Calculated properties

At the ωB97M-V/C-PCM//B3LYP-D4 level, the aqueous reaction C6H16Si4 (SMILES C1[SiH]2C[SiH]3C[SiH]1C[SiH](C2)C3) + H2O → C6H18OSi4 (SMILES C[SiH]1C[SiH]2C[SiH](O)C[SiH](C1)C2) (undissociated molecules at 1 mol/L in pure water, no explicit solvent) (remark: checked against only a few measurements) shows a Gibbs energy of reaction at 25 °C of -57.6 kJ/mol.
At the ωB97M-V/C-PCM//B3LYP-D4 level, HF + Sc(OH)<sub>2</sub>(NHScF<sub>2</sub>(H<sub>2</sub>O))(H<sub>2</sub>O) → Sc(OH)<sub>2</sub>(NH<sub>2</sub>)(H<sub>2</sub>O) + ScF<sub>3</sub>(H<sub>2</sub>O) in aqueous solution (undissociated molecules at 1 mol/L in pure water, no explicit solvent) (remark: checked against only a few measurements) shows a Gibbs energy of reaction at 25 °C of -104.9 kJ/mol.
At the ωB97M-V/C-PCM//B3LYP-D4 level, the reaction NH<sub>2</sub>OH + Ge(OH)(SiH<sub>3</sub>)<sub>3</sub> → Ge(OH)(ONH<sub>2</sub>)(SiH<sub>3</sub>)<sub>2</sub> + SiH<sub>4</sub> in aqueous solution (undissociated molecules at 1 mol/L in pure water, no explicit solvent) (remark: checked against only a few measurements) shows a Gibbs energy of reaction at 25 °C of -20.8 kJ/mol.
According to PBE0-D3(BJ)/SMD//B3LYP-D4, the process H2O2 + Si(OH)3(NHSi(OH)3) → Si(OH)3(NH2) + Si(OH)3(OOH) in the aqueous phase (undissociated solutes at 1 mol L⁻¹ in pure water, no explicit solvent molecules) (remark: checked against only a few measurements) has a Gibbs energy of reaction at 25 °C of -12.1 kJ/mol.
At the ωB97M-V/C-PCM//B3LYP-D4 level, the reaction H<sub>3</sub>PO<sub>4</sub> + Sn(OH)<sub>3</sub>(NHSnF<sub>3</sub>) → SnF<sub>3</sub>(OP(O)(OH)<sub>2</sub>) + Sn(OH)<sub>3</sub>(NH<sub>2</sub>) in aqueous solution (undissociated molecules at 1 mol/L in pure water, no explicit solvent) (remark: checked against only a few measurements) shows a Gibbs energy of reaction at 25 °C of 11.8 kJ/mol.
According to ωB97M-V/SMD//B3LYP-D4, the aqueous reaction Si(OH)2(NHSiH3)(OP(O)(OH)2) + H2O2 → SiH3(NH2) + Si(OH)2(OOH)(OP(O)(OH)2) (undissociated molecules at 1 mol/L in pure water, no explicit solvent) (remark: checked against only a few measurements) has a Gibbs energy of reaction at 25 °C of -10.5 kJ/mol and an electronic energy of reaction of -6.1 kJ/mol.
At the LC-ωPBE-D3(BJ)/SMD//B3LYP-D4 level, the reaction H<sub>2</sub>O<sub>2</sub> + Si(OH)<sub>3</sub>(SiH<sub>2</sub>SiH<sub>3</sub>) → H<sub>2</sub>O + Si(OH)<sub>3</sub>(OSiH<sub>2</sub>SiH<sub>3</sub>) in aqueous solution (undissociated molecules at 1 mol/L in pure water, no explicit solvent) (remark: checked against only a few measurements) shows a Gibbs energy of reaction at 25 °C of -523.1 kJ/mol.
According to ωB97M-V/C-PCM//B3LYP-D4, the aqueous reaction H3PO4 + Al(OH)2(NHAlF(OH)(H2O))(H2O) → P(O)(OH)2(OAlF(OH)(H2O)) + Al(OH)2(NH2)(H2O) (undissociated molecules at 1 mol/L in pure water, no explicit solvent) (remark: checked against only a few measurements) has a Gibbs energy of reaction at 25 °C of -67.7 kJ/mol.
At the r2SCAN-D4/SMD//B3LYP-D4 level, the reaction Br<sub>2</sub> + Al(OH)<sub>2</sub>(AsH<sub>2</sub>)(H<sub>2</sub>O) → AsH<sub>2</sub>Br + AlBr(OH)<sub>2</sub>(H<sub>2</sub>O) in aqueous solution (undissociated molecules at 1 mol/L in pure water, no explicit solvent) (remark: checked against only a few measurements) shows a Gibbs energy of reaction at 25 °C of -264.3 kJ/mol.
According to r2SCAN-D4/SMD//B3LYP-D4, the reaction CH<sub>3</sub>C(O)OOH + GeF(OH)<sub>2</sub>(GeH<sub>3</sub>) → CH<sub>3</sub>COOH + GeF(OH)<sub>2</sub>(OGeH<sub>3</sub>) in aqueous solution (undissociated molecules at 1 mol/L in pure water, no explicit solvent) (remark: checked against only a few measurements) has a Gibbs energy of reaction at 25 °C of -342.0 kJ/mol.
At the PBE0-D3(BJ)/SMD//B3LYP-D4 level, the reaction HOCl + Si(OH)<sub>2</sub>(SiH<sub>3</sub>)<sub>2</sub> → HCl + Si(OH)<sub>2</sub>(SiH<sub>3</sub>)(OSiH<sub>3</sub>) in aqueous solution (undissociated molecules at 1 mol/L in pure water, no explicit solvent) (remark: checked against only a few measurements) shows a Gibbs energy of reaction at 25 °C of -435.6 kJ/mol.
At the ωB97M-V/SMD//B3LYP-D4 level, the aqueous HF + Zr(OH)<sub>3</sub>(OZrF<sub>2</sub>(OH)) reaction that gives ZrF<sub>3</sub>(OH) + Zr(OH)<sub>4</sub> (undissociated molecules at 1 mol/L in pure water, no explicit solvent) (remark: checked against only a few measurements; the continuum hydrates HF too weakly) shows a Gibbs energy of reaction at 25 °C of -43.6 kJ/mol and an electronic energy of reaction of -17.0 kJ/mol.
At the ωB97M-V/C-PCM//B3LYP-D4 level, H<sub>2</sub>O<sub>2</sub> + Sc(OH)<sub>2</sub>(NHScCl<sub>2</sub>(H<sub>2</sub>O))(H<sub>2</sub>O) → ScCl<sub>2</sub>(OOH)(H<sub>2</sub>O) + Sc(OH)<sub>2</sub>(NH<sub>2</sub>)(H<sub>2</sub>O) in aqueous solution (undissociated molecules at 1 mol/L in pure water, no explicit solvent) (remark: checked against only a few measurements) shows a Gibbs energy of reaction at 25 °C of -59.6 kJ/mol.
At the DLPNO-CCSD(T)/CBS//B3LYP-D4 plus ωB97M-V/SMD solvation level, the reaction S(O)<sub>2</sub>(OH)(OOH) + SiH(SiH<sub>3</sub>)(OSiH<sub>3</sub>)<sub>2</sub> → H<sub>2</sub>SO<sub>4</sub> + SiH(OSiH<sub>3</sub>)<sub>3</sub> in aqueous solution (undissociated molecules at 1 mol/L in pure water, no explicit solvent) (remark: checked against only a few measurements) shows a Gibbs energy of reaction at 25 °C of -581.8 kJ/mol.
At the DLPNO-CCSD(T)/CBS//B3LYP-D4 plus ωB97M-V/SMD solvation level, the aqueous reaction H2O + C6H8O3Si (SMILES O[Si](O)(O)c1ccccc1) → Si(OH)4 + C6H6 (SMILES c1ccccc1) (undissociated molecules at 1 mol/L in pure water, no explicit solvent) (remark: checked against only a few measurements) shows a Gibbs energy of reaction at 25 °C of -109.7 kJ/mol.
According to DLPNO-CCSD(T)/CBS//B3LYP-D4 plus ωB97M-V/SMD solvation, the aqueous reaction HF + SiF3(CH2CH2SiH3) → SiH3(CH2CH3) + SiF4 (undissociated molecules at 1 mol/L in pure water, no explicit solvent) (remark: checked against only a few measurements; the continuum hydrates HF too weakly) has a Gibbs energy of reaction at 25 °C of -110.4 kJ/mol.
According to DLPNO-CCSD(T)/CBS//B3LYP-D4 plus ωB97M-V/SMD solvation, the aqueous reaction Cl2 + SiH2(GeH3)2 → SiH2Cl(GeH3) + GeH3Cl (undissociated molecules at 1 mol/L in pure water, no explicit solvent) (remark: checked against only a few measurements) has a Gibbs energy of reaction at 25 °C of -324.4 kJ/mol.
According to ωB97M-V/C-PCM//B3LYP-D4, the reaction CH<sub>3</sub>C(O)OOH + SiF<sub>2</sub>(OH)(GeH<sub>3</sub>) → CH<sub>3</sub>COOH + SiF<sub>2</sub>(OH)(OGeH<sub>3</sub>) in aqueous solution (undissociated molecules at 1 mol/L in pure water, no explicit solvent) (remark: checked against only a few measurements) has a Gibbs energy of reaction at 25 °C of -471.7 kJ/mol.
At the ωB97M-V/C-PCM//B3LYP-D4 level, the reaction H<sub>2</sub>O + Hf(OH)(OSiH<sub>3</sub>)<sub>3</sub> → SiH<sub>3</sub>(OH) + Hf(OH)<sub>2</sub>(OSiH<sub>3</sub>)<sub>2</sub> in aqueous solution (undissociated molecules at 1 mol/L in pure water, no explicit solvent) (remark: checked against only a few measurements) shows a Gibbs energy of reaction at 25 °C of 15.4 kJ/mol.